Computed values

1. a shorted capacitor of polar (Pca21) HfO2 (001) between Ti-ended TiN(111) electrodes, 6 cation planes thick, rock-salt TiN strained to fit the film, abrupt single-domain model, polarization counted from cubic fluorite, at the interface that the polarization points away from: r²SCAN+rVV10 (remark: not checked against measurements) interfacial O–Ti contact density (O in the film, Ti in the electrode) 22.9 per nm², min. contact length (film O to electrode Ti) 2.07 angstrom, mean contact distance d(O_film–Ti_electrode) 2.16 angstrom, interfacial Hf–Ti contact density (Hf in the film, Ti in the electrode) 26.7 per nm², min. contact length (film Hf to electrode Ti) 2.92 angstrom, mean contact distance d(Hf_film–Ti_electrode) 3.43 angstrom
2. short-circuited TiB2(0001)/Hf0.5Zr0.5O2(001)/TiB2(0001) capacitor with a polar Pca2_1 film and Ti-terminated electrodes, 8 cation planes thick, ordered alloy, AlB2-type TiB2 strained to fit the film, abrupt single-domain model, polarization counted from cubic fluorite, at the interface that the polarization points away from: r²SCAN+rVV10 (remark: not checked against measurements) interfacial O–Ti contact density (O in the film, Ti in the electrode) 22.7 per nm², min. contact length (film O to electrode Ti) 2.05 angstrom, mean contact distance d(O_film–Ti_electrode) 2.16 angstrom, interfacial Zr–Ti contact density (Zr in the film, Ti in the electrode) 13.9 per nm², min. contact length (film Zr to electrode Ti) 2.99 angstrom, mean contact distance d(Zr_film–Ti_electrode) 3.48 angstrom
3. short-circuited TiN(111)/Hf0.5Zr0.5O2(001)/TiN(111) capacitor with a polar Pca2_1 film and Ti-terminated electrodes, 4 cation planes thick, ordered alloy, rock-salt TiN strained to fit the film, abrupt single-domain model, polarization counted from cubic fluorite, polarity named as it started, at the interface that the polarization points away from: r²SCAN+rVV10 (remark: not checked against measurements; the film didn't stay uniform, so its phase and any polarization are only the starting ones; the film reconstructed here) interfacial O–Ti contact density (O in the film, Ti in the electrode) 22.7 per nm², min. contact length (film O to electrode Ti) 2.07 angstrom, mean contact distance d(O_film–Ti_electrode) 2.16 angstrom, interfacial Zr–Ti contact density (Zr in the film, Ti in the electrode) 13.9 per nm², min. contact length (film Zr to electrode Ti) 2.85 angstrom, mean contact distance d(Zr_film–Ti_electrode) 3.45 angstrom
4. short-circuited TiN(111)/ZrO2(001)/TiN(111) capacitor with a polar Pca2_1 film and Ti-terminated electrodes, 4 cation planes thick, rock-salt TiN strained to fit the film, abrupt single-domain model, polarization counted from cubic fluorite, polarity named as it started, at the interface that the polarization points toward: r²SCAN+rVV10 (remark: not checked against measurements; the film distorted out of its phase; the film reconstructed here) interfacial O–Ti contact density (O in the film, Ti in the electrode) 22.5 per nm², min. contact length (film O to electrode Ti) 2.03 angstrom, mean contact distance d(O_film–Ti_electrode) 2.16 angstrom, interfacial Zr–Ti contact density (Zr in the film, Ti in the electrode) 22.5 per nm², min. contact length (film Zr to electrode Ti) 2.74 angstrom, mean contact distance d(Zr_film–Ti_electrode) 3.23 angstrom
5. a shorted capacitor of polar (Pca21) HfO2 (001) between Ti(0001) electrodes, 8 cation planes thick, hcp Ti strained to fit the film, abrupt single-domain model, polarization counted from cubic fluorite, at the interface that the polarization points away from: r²SCAN+rVV10 (remark: not checked against measurements) interfacial O–Ti contact density (O in the film, Ti in the electrode) 22.9 per nm², min. contact length (film O to electrode Ti) 2.07 angstrom, mean contact distance d(O_film–Ti_electrode) 2.15 angstrom, interfacial Hf–Ti contact density (Hf in the film, Ti in the electrode) 28.0 per nm², min. contact length (film Hf to electrode Ti) 2.91 angstrom, mean contact distance d(Hf_film–Ti_electrode) 3.43 angstrom
6. Ti/o-ZrO2/Ti stack in short circuit ((111)-oriented Pca2_1 film, (0001)-oriented metal), 6 cation planes thick, hcp Ti strained to fit the film, single domain, polarization counted from cubic fluorite, at the interface that the polarization points toward: r²SCAN+rVV10 (remark: not checked against measurements; the electrode is strained by up to 7.4%; an electrode reconstructed; an interface reacted) interfacial O–Ti contact density (O in the film, Ti in the electrode) 26.3 per nm², min. contact length (film O to electrode Ti) 1.98 angstrom, mean contact distance d(O_film–Ti_electrode) 2.17 angstrom, interfacial Zr–Ti contact density (Zr in the film, Ti in the electrode) 41.6 per nm², min. contact length (film Zr to electrode Ti) 2.88 angstrom, mean contact distance d(Zr_film–Ti_electrode) 3.34 angstrom
7. a shorted capacitor of tetragonal (P4mm) BaTiO3 (001) between TiN(001) electrodes, 16 cation planes thick, ending in TiO2 below and BaO above, rock-salt TiN strained to fit the film, abrupt single-domain model, polarized toward the top interface, at the interface that the polarization points away from: r²SCAN+rVV10 (remark: not checked against measurements; the electrode is strained by up to 6.1%) interfacial O–Ti contact density (O in the film, Ti in the electrode) 12.7 per nm², min. contact length (film O to electrode Ti) 2.02 angstrom, mean contact distance d(O_film–Ti_electrode) 2.03 angstrom, interfacial Ti–N contact density (Ti in the film, N in the electrode) 6.4 per nm², min. contact length (film Ti to electrode N) 2.14 angstrom, mean contact distance d(Ti_film–N_electrode) 2.14 angstrom
8. a shorted capacitor of polar (Pca21) Hf0.5Zr0.5O2 (001) between Ti-ended TiC(111) electrodes, 8 cation planes thick, ordered alloy, rock-salt TiC strained to fit the film, abrupt single-domain model, polarization counted from cubic fluorite, at the interface that the polarization points toward: r²SCAN+rVV10 (remark: not checked against measurements; the film became distorted at an interface; the film reconstructed here) interfacial O–Ti contact density (O in the film, Ti in the electrode) 22.7 per nm², min. contact length (film O to electrode Ti) 2.09 angstrom, mean contact distance d(O_film–Ti_electrode) 2.22 angstrom, interfacial Hf–Ti contact density (Hf in the film, Ti in the electrode) 11.4 per nm², min. contact length (film Hf to electrode Ti) 2.93 angstrom, mean contact distance d(Hf_film–Ti_electrode) 3.24 angstrom